Crystal & Space group & System & Functional & Remark & Result \\
\hline
rutile-type TiO$_{2}$ with 2 substitutional Al on the Ti sublattice and 1 vacancy on the O sublattice per 8-formula-unit cell & - & epitaxial (100) film at a biaxial strain of +2%, most stable of the arrangements tested, P1 structure & DFT (LDA) & not checked against measurements & calculated E$_{g}$ 2.18 eV \\
ZnO & - & As$_\text{O}$, zero charge, 1 unpaired e⁻, directional avg. & r²SCAN + T-matrix and Boltzmann transport & this method missed its lab check; leaves out scattering by the defect's spin or reorientation & lattice heat conductivity for 1 × 10¹⁷ defects per cubic centimetre at room temperature 48.0 W/(m K); lattice thermal conductivity at room temperature for a defect concentration of 1 × 10¹⁸ cm⁻³ 47.0 W/(m K); lattice thermal conductivity κ$_{l}$ (300 K, 1e19 defects/cm³) 40.7 W/(m K); 300 K lattice thermal conductivity at a defect density of 1E20 cm-3 24.4 W/(m K); lattice thermal conductivity (LTC) with 1 × 10^21 defects/cm^3 at room temperature 8.86 W/(m K) \\
NiSi & Pnma & P bound to the Si vacancy, P coordinated by 6 Ni and 2 Si, vacancy formation energy included, P referenced to P2 gas and removed Si to elemental Si & PBEsol on rescaled r²SCAN geometries & not checked against measurements & energy of solution ΔE$_{sol}$ (ZPE not included) -0.95 eV; E$_{sol}$ incl. r2SCAN ZPE -0.91 eV \\
cubic TaC & - & O$_\text{C}$-V$_\text{C}$, at the global minimum of its migration energy profile & DFT-r2SCAN & not checked against measurements & Ω$_{rel}$ -0.7 Å^3 \\
cyclo[CH(O)CH$_{2}$CH$_{2}$CHCHCH$_{2}$CH$_{2}$CH]_ad + O_ad → cyclo[CCH$_{2}$CH$_{2}$CH(O)CHCH$_{2}$CH$_{2}$CH]_ad + OH_ad on the (211) surface of Rh & - & - & r²SCAN+rVV10//rev-vdW-DF2 & not checked against measurements; the slab's lower magnetic state isn't used & reaction energy for separately adsorbed reactants and products -0.36 eV \\
atomic F adsorbed on clean Cu(110) & - & adsorbate surface density 0.93 × 10¹⁸ m⁻² & RPBE & the same calculation in r2SCAN+rVV10 missed its lab check & adsorption energy (negative if bound) -3.99 eV; E$_{ads}$ (vs. ½ F$_{2}$) -3.01 eV \\
polar orthorhombic (Pca21) Hf0.5Zr0.5O2 with Ba on 3.12% of the cation sites and compensating vacancies on 1.56% of the O sites & - & (111) film at +2% biaxial strain, one quasi-random Zr16Hf15BaO63 cell & DFT-PBEsol & not checked against measurements & calculated E$_{g}$ (counting any defect levels) 3.77 eV \\
amorphous TiO2 with 4.1 OH per nm² & - & TiCl4 adsorbed on a full inhibitor layer of butanethiol (bound by BuSH + OH* → C4H9S* + H2O; 2.7 per nm²), 1.46 nm² cell, gas at 10 Pa & transition-state theory on ωB97M-V//r²SCAN+rVV10 & not checked against measurements; one patch of a glass that a learned potential made; with estimated vibrations & log10 of the equilibrium fractional coverage by the intact molecule at 250 °C, ignoring reactions 0.0 \\